Simulation summary

When NiCo4Fe5 [No. 83] is calculated with TPSS, the density of states within about 0.4 eV of the Fermi level is 0.867 states/eV per atom, the spin polarisation near the Fermi level is -65.64 % and the largest spin moment on one atom is 2.734 μB.
We ran optB88-vdW on a neutral hydrogen interstitial defect in In9Ag2Sr3 [No. 12] (supercell size: 28 atoms) and found that its density of states within about 0.4 eV of the Fermi level is 0.312 states/eV per atom.
When Mn substituting for Sc in rock-salt ScS [Fm-3m] (1 in 16) is calculated with r2SCAN+rVV10, the density of states within about 0.4 eV of the Fermi level is 0.502 states/eV per atom, the spin polarisation near the Fermi level is -4.89 %, the net spin moment of the cell is 4.493 μB and the largest spin moment on one atom is 4.288 μB.
When CuCaSb [No. 194] is calculated with optB88-vdW (remark: doubtful: the average over energy may be far from the value at the Fermi level itself, and can even change the other way), the density of states within about 0.4 eV of the Fermi level is 0.131 states/eV per atom.
We ran r2SCAN meta-GGA on a neutral vacant rhodium site (site 1 of 2) in Rh6WV [No. 187] (supercell size: 24 atoms) and found that its density of states within about 0.4 eV of the Fermi level is 0.725 states/eV per atom.
We ran r2SCAN+SOC on NbSc2Ba3O9 [No. 164] and found that its density of states within about 0.4 eV of the Fermi level is 0.547 states/eV per atom.
When NiZrTiSi3 [No. 6] is calculated with HSE06 hybrid DFT, the density of states within about 0.4 eV of the Fermi level is 0.400 states/eV per atom.
When Pt substituting for Pd (9-fold site) in Pd3Te2 [Cmcm] (16.7% Pt) is calculated with r2SCAN meta-GGA, the density of states within about 0.4 eV of the Fermi level is 0.495 states/eV per atom.
When zirconium at the titanium position in CuNiWTi [No. 99] (25% Zr-doped) is calculated with DFT-LDA (remark: doubtful: the average over energy may be far from the value at the Fermi level itself, and can even change the other way), the density of states within about 0.4 eV of the Fermi level is 0.889 states/eV per atom.
We ran HSE06 hybrid DFT on a neutral oxygen self-interstitial in Zr4CO [No. 30] (supercell size: 24 atoms) and found that its density of states within about 0.4 eV of the Fermi level is 0.459 states/eV per atom.
When platinum at the gold position (next to 6 Au and 8 La) in Au3La2 [No. 139] (on 1 of 15 sublattice sites) is calculated with HSE06 hybrid DFT, the density of states within about 0.4 eV of the Fermi level is 0.476 states/eV per atom.
We ran DFT-LDA on Ba2Pd4ZnAs3 [P-4m2] and found that its density of states within about 0.4 eV of the Fermi level is 0.499 states/eV per atom.
When MoTaS3Se [No. 8] is calculated with r2SCAN+D3(BJ), the density of states within about 0.4 eV of the Fermi level is 0.360 states/eV per atom.
We ran r2SCAN+SOC on Mo4Zr4Si3Ge [No. 6] and found that its density of states within about 0.4 eV of the Fermi level is 0.434 states/eV per atom.
When GaCo3Fe2 [No. 164] is calculated with DFT (PBEsol), the density of states within about 0.4 eV of the Fermi level is 0.619 states/eV per atom, the spin polarisation near the Fermi level is -37.51 %, the shear modulus (Hill average) is 103.3 GPa, the Young's modulus (Hill average) is 267.0 GPa, the elastic constant C11 is 382.7 GPa and the elastic constant C12 is 142.5 GPa.
We ran DFT (PBEsol) on nickel at the iron position in D019 Fe3Ge [No. 194] (8.33% Ni-doped) and found that its density of states within about 0.4 eV of the Fermi level is 0.868 states/eV per atom, its spin polarisation near the Fermi level is -25.52 %, its net spin moment of the cell is 22.77 μB and its largest spin moment on one atom is 2.152 μB.
We ran vdW-DF-cx on Au3AgSb [No. 15] and found that its density of states within about 0.4 eV of the Fermi level is 0.332 states/eV per atom.
We ran HSE06 hybrid DFT on Nb substituting for Sn in α-Sn [Fd-3m] (12.5% Nb) and found that its density of states within about 0.4 eV of the Fermi level is 0.492 states/eV per atom.
When lithium at the titanium position in C54 titanium disilicide [No. 70] (25% Li-doped) is calculated with r2SCAN meta-GGA, the density of states within about 0.4 eV of the Fermi level is 0.352 states/eV per atom.
When YHfGe [P4/nmm] is calculated with r2SCAN meta-GGA, the density of states within about 0.4 eV of the Fermi level is 0.686 states/eV per atom.
We ran DFT (PBEsol) on a neutral vacant germanium site (site 3 of 4) in Ni3CoGe4 [No. 6] (supercell size: 32 atoms) and found that its density of states within about 0.4 eV of the Fermi level is 0.450 states/eV per atom.
When MoNbSe4 [No. 12] is calculated with rVV10, the density of states within about 0.4 eV of the Fermi level is 0.604 states/eV per atom.
We ran r2SCAN meta-GGA on a neutral Nb vacancy (14-fold site) in Nb4Mn5Al [P4/mmm] (40-atom cell) and found that its density of states within about 0.4 eV of the Fermi level is 0.596 states/eV per atom, its spin polarisation near the Fermi level is -1.46 %, its net spin moment of the cell is 28.9 μB and its largest spin moment on one atom is 3.397 μB.
When barium at the calcium position in Ca2Sr3Sb3 [No. 193] (on 1 of 8 sublattice sites) is calculated with MS0, the density of states within about 0.4 eV of the Fermi level is 0.273 states/eV per atom.